formula & system & functional & remark & quadrupole coupling C_Q of ¹⁷O [MHz] & field-gradient asymmetry η \\
\hline
low-density amorphous InGaZnO4 (4.75 g/cm³) & O atom (bonded to 2 Ga and 1 Zn; 3.91 Å from the defect) at interstitial H (charge -1; as a hydroxyl; nearest metals Ga at 2.4 Å, Ga at 2.5 Å, Zn at 2.5 Å, Zn at 3.2 Å and In at 3.4 Å) & r²SCAN & such values missed their lab check; a learned potential made the glass; metals trap two of the electrons, and in HSE06 such forms are almost never as stable as charge +1; includes a lasting rearrangement of the glass & 3.92 & 0.70 \\